* bcc Mo(110) / D022 Al3Ti(112) junction, bottom-up layer order, 12:3 surface-cell ratio, up to 0.8% applied strain, close-packed rows parallel: LAK + Landauer transport (remark: the same calculation in r2SCAN missed its lab check on sharp joins of pure metals; an idealized interface) RA product 1.77 fΩ m², mean probability of electron backscattering into the lower Mo for incidence from that side 71.8 %, mean electron reflection probability for incidence from the upper Al3Ti 39.3 %, Landauer conductance per unit area 0.3147 ×10¹⁵ S/m²
* ferroelectric LiNbO3 [R3c, rhombohedral], N_i: r2SCAN (remark: the spin is unsure; a lower state may be missing) N_unpaired (q = +5) 0.0, N_unpaired (q = +3) 0.0, N_unpaired (q = +2) 1, N_unpaired (q = 0) 1, N_unpaired (q = -1) 0.0, N_unpaired (q = -3) 0.0
* amorphous In-Ga-Zn-O (In:Ga:Zn = 10:1:1), O atom (bonded to 4 In; 2.67 Å from the defect) at an O vacancy holding one H (charge +1; as H on metal; the missing O was bonded to 4 In; nearest metals In at 2.2 Å, In at 2.2 Å, In at 2.3 Å, In at 2.3 Å and In at 3.4 Å): LAK on r²SCAN geometries (remark: such values missed their lab check; a learned potential made the glass) ¹⁷O quadrupole coupling constant (C_Q) -1.51 MHz
* Ir cluster with 3 atoms on Ru(0001), lowest-energy flat-lying configuration: r²SCAN+rVV10 shortest Ir-Ir distance in the cluster 2.55 angstrom, min. distance to a surface ruthenium atom 2.38 angstrom, Σq_Bader over the cluster atoms -0.89 e, Hirshfeld-partitioned net spin moment on the supported cluster 0.0 Bohr magnetons, E_adh, frozen free-cluster reference (positive = bound) 13.06 eV
* gas-phase silylation Ru(dmpd)2 + SiH4 → Ru(SiH3)(dmpd) + Hdmpd, Hdmpd: 2,4-dimethyl-1,3-pentadiene, dmpd: 2,4-dimethylpentadienyl: ωB97X-D3(BJ) bond length r(Ru–C) (reactant 1, reacting bond) 2.15 angstrom, Mayer bond index for the Ru-C bond that reacts in the first reactant 2.79, Hirshfeld charge of Ru in the first reactant 0.38 e, r(H-Si) for the reacting bond of reactant 2 1.48 angstrom, MBO(H–Si) for the reacting bond in the second reactant 0.96
* Ir [Fm-3m, cubic], freestanding 1.09 nm thick membrane with (110) surface orientation, made, 8 atomic layers thick, top surface covered by an ordered hydrogen overlayer at 9.5 atoms nm⁻²: r2SCAN DOS at EF per conductor atom 1.24 states/(eV atom)
* TaSi2 [P6_222, hexagonal], diffusion of interstitial Mg: r2SCAN Mg magnetic moment in the lowest-energy configuration 0.0 Bohr magnetons, ground-state relaxation volume 22.9 Å3, shortest Mg-Si distance in the lowest-energy state 2.31 angstrom, shortest Mg-Ta distance in the lowest-energy state 2.55 angstrom
* amorphous In-Ga-Zn oxide (In:Ga:Zn = 2:2:1), O atom (bonded to 1 In, 1 Ga and 2 Zn; 3.29 Å from the defect) at interstitial H (charge -1; as a hydroxyl; nearest metals Zn at 2.5 Å, Ga at 2.5 Å, In at 2.8 Å, Zn at 2.8 Å and In at 3.0 Å): HSE06 on r²SCAN geometries (remark: such values missed their lab check; a learned potential made the glass; metals trap two of the electrons, and in HSE06 such forms are almost never as stable as charge +1) ¹⁷O quadrupole coupling constant (C_Q) -3.40 MHz
* OH-terminated amorphous Al2O3 (7.2 OH nm⁻²), reaction BCl3 → BCl2* + Cl*, supercell area of 1.11 nm²: r²SCAN+rVV10 (remark: one patch of a glass that a learned potential made; other bonds change too; the slab has a lower form) newly formed B-O bond length in the product 1.30 angstrom, newly formed Cl-Al bond length in the product 2.42 angstrom
* SiMe3(NMe2) adsorbed on bare monoclinic ZrO2(-111), molecular adsorption, coverage 0.75 nm⁻²: rev-vdW-DF2//r²SCAN+rVV10 (remark: not checked against measurements) energy of adsorption, negative when adsorption is favorable -1.12 eV
* splitting of chemisorbed Mo(CH2CHCHCH2) into a molybdenum adatom and adsorbed CH2CHCHCH2 on Mo(110): harmonic transition-state theory on rev-vdW-DF2 (remark: this method missed its lab check on barriers) log10(k1/s⁻¹), forward step, T = 200 °C 5.9, log10(k1/s⁻¹), forward step, T = 300 °C 7.2, log10(k1/s⁻¹), forward step, T = 400 °C 8.2, log10 of the site-normalized backward rate constant in s⁻¹ at unit coverages, 300 °C 7.2
* dissociative attachment (e + OsF → Os + F⁻, gas phase): B2GP-PLYP-D3(BJ)//ωB97X-D3(BJ) (remark: not checked against measurements; includes a large, rough spin-orbit shift) thermochemical threshold at 0 K 0.97 eV
* ordered In0.125Al0.875N [Cm, monoclinic], Ru_In, ordered compound, μi set to the pure elements: r²SCAN with HSE06 band edges (remark: not checked against measurements) energy of defect formation with the Fermi level at the gap centre 2.44 eV, preferred defect charge q with the electron chemical potential at mid-gap 1 e
* non-crystalline InGaZnO4 formed by cooling at 3 kelvin per picosecond, O atom (of a hydroxyl; neighbours Zn at 1.99 Å (which has 4 O), In at 2.32 Å (6 O); H at 0.962 Å; 0.96 Å from the defect) at interstitial H (charge -1; as a hydroxyl; nearest metals Zn at 2.5 Å, Ga at 2.7 Å, Ga at 2.8 Å, Zn at 2.8 Å and In at 2.9 Å): r2SCAN (remark: not checked against measurements; a learned potential made the glass; metals trap two of the electrons, and in HSE06 such forms are almost never as stable as charge +1; without the cell's charged background, about 0.2 eV higher per unit of positive charge; with the core hole its sign may differ) O 1s binding energy shift in the initial-state approximation, relative to the O mean in the pristine film -0.32 eV, initial-state contribution to the O 1s binding energy shift, referenced to the same atom with no defect present 0.15 eV
* the gas-phase dissociative ionization e⁻ + MoMeCl5 → MoCl5 + CH3⁺ + 2 e⁻: ωB97M-V//ωB97X-D3(BJ) (remark: not checked against measurements; far from the other functionals) thermochemical threshold at 0 K 10.05 eV
* indium gallium oxide (amorphous, 1 In per 2 Ga), O atom (bonded to 3 In and 1 Ga at 2.03 to 2.26 Å), undefected host, quenched structure no. 2: LAK on r²SCAN geometries (remark: such values missed their lab check; a learned potential made the glass) ¹⁷O quadrupole coupling constant (C_Q) 2.12 MHz
* gas-phase dissociative electron attachment e⁻ + Co(acac)2 → Co(acac)⁻ + acac, acac: acetylacetonato: ωB97M-V//ωB97X-D3(BJ) (remark: not checked against measurements) thermochemical threshold at 0 K 4.20 eV
* indium zinc oxide (amorphous, 5 In per 1 Zn), In atom (neighbours O at 2.08, 2.12, 2.19, 2.19, 2.22 and 2.29 Å; nearest metal In at 3.01 Å; 4.08 Å from the defect) at interstitial H (charge 0; as H on metal; nearest metals In at 2.0 Å, In at 2.1 Å, Zn at 3.1 Å, In at 3.2 Å and In at 3.5 Å): HSE06 on r²SCAN geometries (remark: a learned potential made the glass; the structure isn't a minimum in HSE06; this form is never the stable one in HSE06) s contribution to the local spin moment in the PAW sphere -0.002 electrons, atomic p spin population (PAW sphere) 0.001 electrons, on-site d spin population (PAW sphere) 0.005 electrons
* NiAl [Pm-3m], interstitial O, most stable site without zero-point energy, O next to 2 Al and 2 Ni: r2SCAN lowest of the three local vibrational mode energies of O (host atoms fixed) 45 meV, intermediate ħω of the three localized O modes in a rigid host lattice 62 meV, energy of the highest of the three local vibrational modes of O in a frozen host lattice 82 meV
* surface-bound CH3CH2CH2 on silicon-terminated tetragonal WSi2(112): rev-vdW-DF2 (remark: this method missed its lab check) reaction energy of formation from gaseous CH4 and gaseous H2 0.73 eV
* the gas-phase reaction AlH2(iPr-amd) → AlH(iPr-amd) + H, iPr-amd: N,N'-diisopropylacetamidinate: a collision-limit estimate on PBE0-D3(BJ) with Lindemann falloff (remark: not checked against measurements) log10 of the upper-bound first-order rate constant (s⁻¹) at 300 °C under 100 Pa of N2 -14.9
* the aqueous reaction H2O + H6O9Si3 (SMILES O[Si]1(O)O[Si](O)(O)O[Si](O)(O)O1) → Si(OH)3(OSi(OH)2(OSi(OH)3)), undissociated molecules at 1 mol/L in pure water, no explicit solvent: ωB97M-V/SMD//B3LYP-D4 (remark: checked against only a few measurements) reaction free energy at 25 °C 20.5 kJ mol⁻¹, electronic energy of reaction -15.9 kJ mol⁻¹
* intermediate in the aqueous cleavage of the Si-O bond of Si(OH)2-O in the ring Si(OH)2O(SiH2O) (a cluster model of strained SiO2) by F⁻, 3 further explicit waters, etchant at 1 mol/L, associative path; at this point: adduct: ωB97M-V/SMD//B3LYP-D4 Wiberg bond order (WBO) of the silicon–oxygen bond to the leaving group 0.45, IAO atomic charge at the Si centre 1.90 e, IAO-derived partial atomic charge on the O being displaced -1.05 e, bond order (Wiberg) of the new Si–F linkage 0.51
* HfCl4 on GaN(10-10) capped by one F per surface Ga and one H per surface N, molecular adsorption, coverage 1.01 nm⁻²: r²SCAN+rVV10 (remark: at best metastable, as a reacted form is lower in r2SCAN+rVV10) length of the shortest adsorbate-to-surface Hf-F bond 2.26 angstrom, smallest H-acceptor separation among surface-donated N-H···Cl hydrogen bonds 2.40 angstrom, largest change in Hf-Cl bond length on adsorption 0.138 angstrom